LDA predicts that Ni₂PtSi [I4̄m2] (on the lattice of PtNi2Ga) has a net magnetization of 0.00 Bohr magnetons per atom. SevenNet-l3i5 (machine-learned potential) gives Cu3Pt3NiSn [Amm2] a bulk modulus K of 170 GPa.